{"formula": "In2GaAlAs4", "sg": "Cm", "xc": "DFT-PBE", "lattice constant a [Å]": 13.96, "lattice constant b [Å]": 4.208, "lattice constant c [Å]": 7.312, "density [g/cm³]": 4.914, "mean distance to the nearest neighbour [Å]": 2.533, "β of the conventional cell [°]": 99.89}
{"formula": "Mo2VReS8", "sg": "Pmm2", "xc": "rev-vdW-DF2", "lattice constant a [Å]": 3.172, "lattice constant b [Å]": 11.86, "lattice constant c [Å]": 5.483}
{"formula": "Ge4S2SeTe", "sg": "Pm", "case": "N atom occupying a S lattice site (site 2 of 2), dopant: N, 25%", "xc": "r²SCAN+rVV10", "lattice constant a [Å]": 4.760, "lattice constant b [Å]": 3.678, "lattice constant c [Å]": 10.41, "mean distance from the doped site to its 3 nearest neighbours [Å]": 1.919, "change in volume per atom [%]": -4.113}
{"formula": "ordered Ge0.125Si0.875", "sg": "R3m", "case": "Mg atom occupying a Si lattice site (site 1 of 7), site fraction 1/28", "xc": "DFT-PBEsol", "lattice constant a [Å]": 3.859, "lattice constant c [Å]": 38.40, "mean distance from the doped site to its 4 nearest neighbours [Å]": 2.559, "change in volume per atom [%]": 1.378}
{"formula": "full-Heusler AlMn2V", "xc": "DFT-PBEsol", "remark": "doubtful", "lattice constant a [Å]": 5.757, "density [g/cm³]": 6.537, "mean distance to the nearest neighbour [Å]": 2.493, "shortest distance between two atoms [Å]": 2.493, "lab value": "a = 5.875 Å (L21)"}
{"formula": "ordered ZnSe0.5S0.5", "sg": "P3m1", "xc": "DFT-r2SCAN", "lattice constant a [Å]": 3.903, "lattice constant c [Å]": 12.82, "density [g/cm³]": 4.747, "mean distance to the nearest neighbour [Å]": 2.373, "shortest distance between two atoms [Å]": 2.334}
{"formula": "ordered Ge0.5Si0.5O2", "sg": "C222_1", "case": "In atom occupying a Ge lattice site, site fraction 1/4", "xc": "DFT-PBEsol", "lattice constant a [Å]": 7.188, "lattice constant b [Å]": 7.237, "lattice constant c [Å]": 7.109, "mean distance from the doped site to its 4 nearest neighbours [Å]": 2.022, "change in volume per atom [%]": 5.396}
{"formula": "B1 PbS", "case": "In atom occupying a Pb lattice site, dopant: In, 12.5%", "xc": "DFT-PBE", "lattice constant a [Å]": 5.973, "mean distance from the doped site to its 6 nearest neighbours [Å]": 2.928, "change in volume per atom [%]": -1.709}
{"formula": "MnCoAlSi", "sg": "F-43m", "xc": "DFT-PBEsol", "lattice constant a [Å]": 5.582, "density [g/cm³]": 6.453, "mean distance to the nearest neighbour [Å]": 2.417, "shortest distance between two atoms [Å]": 2.417}
{"formula": "GaCrO3", "sg": "R3c", "case": "Ge atom occupying a Ga lattice site, dopant: Ge, 25%", "xc": "DFT-r2SCAN", "lattice constant a [Å]": 5.029, "lattice constant c [Å]": 13.56, "mean distance from the doped site to its 6 nearest neighbours [Å]": 1.940, "change in volume per atom [%]": 1.390}
{"formula": "PbCdPd4La2", "sg": "P-3m1", "xc": "DFT-PBEsol", "lattice constant a [Å]": 4.674, "lattice constant c [Å]": 9.098, "density [g/cm³]": 9.868, "mean distance to the nearest neighbour [Å]": 2.850, "shortest distance between two atoms [Å]": 2.796}
{"formula": "SnHfSe2Te2", "sg": "Pm", "xc": "r²SCAN+D3(BJ)", "lattice constant a [Å]": 6.616, "lattice constant b [Å]": 3.831, "lattice constant c [Å]": 6.976}
{"formula": "wurtzite GaP", "sg": "P63mc", "case": "C substituting for P, 1 in 18", "xc": "DFT-PBE", "lattice constant a [Å]": 3.845, "lattice constant c [Å]": 6.335, "mean distance from the doped site to its 4 nearest neighbours [Å]": 2.044, "change in volume per atom [%]": -2.777}
{"formula": "TaSi4C5", "sg": "P3m1", "case": "N atom occupying a C lattice site (site 3 of 5), site fraction 1/20", "xc": "DFT-r2SCAN", "lattice constant a [Å]": 3.122, "lattice constant c [Å]": 13.12, "mean distance from the doped site to its 4 nearest neighbours [Å]": 1.975, "change in volume per atom [%]": -0.582}
{"formula": "Al4B2As3Sb3", "sg": "P3m1", "case": "Sn substituting for Sb (next to 4 Al), 1 in 9", "xc": "DFT-PBEsol", "lattice constant a [Å]": 3.935, "lattice constant c [Å]": 20.02, "mean distance from the doped site to its 4 nearest neighbours [Å]": 2.570, "change in volume per atom [%]": -0.399}
{"formula": "La2MgGeO6", "sg": "Pmm2", "xc": "DFT-PBE", "lattice constant a [Å]": 3.839, "lattice constant b [Å]": 7.529, "lattice constant c [Å]": 4.622}